Computed values

A surface N atom (bonded to H and Si, and to Si of the adsorbate; 0.1 Å below the adsorbate-free surface's top heavy atom) beside the adsorbed product of the step N-H* + N-SiH(NMe2)2* → (N)2SiH(NMe2)* + HNMe2 (earlier: SiH(NMe2)3 binds at N-H and loses NMe2 as HNMe2) on β-Si3N4(0001) slab terminated by 6.0 NH2 and 6.0 NH per square nanometer of surface (adsorption density 0.67 nm⁻²) was studied in r2SCAN ΔSCF on r2SCAN+rVV10 geometries (remark: its lab check passed, but had no case like this; the product may have lower forms), where its N 1s core ionization energy (relative to the vacuum level of the surface with no adsorbate, calibrated using one experimental peak) equals 401.13 eV, its XPS chemical shift of N 1s from the substrate component equals 0.71 eV, its initial-state contribution to the substrate-referenced nitrogen 1s binding-energy shift equals 0.18 eV and its core-hole screening contribution to the N 1s BE shift relative to the substrate signal equals 0.53 eV.

An N atom (in Cl4H2NSi2; bonded to 2 H and Si; accepting an H bond from O, donating an H bond to O) of the adsorbed product of the step O-Si(SiCl3)Cl2* + NH3 → O-Si(SiCl3)Cl(NH2)* + HCl (earlier: Si2Cl6 binds at O-H and loses Cl as HCl; SiCl3 = trichlorosilyl) on OH-terminated α-cristobalite SiO2(101) bearing 4.9 single Si–OH groups per square nanometer (adsorption density 0.61 nm⁻²) was studied in r2SCAN ΔSCF on r2SCAN+rVV10 geometries (remark: its lab check passed, but had no case like this; the product may have lower forms), where its N 1s core ionization energy (relative to the vacuum level of the surface with no adsorbate, calibrated using one experimental peak) equals 404.92 eV.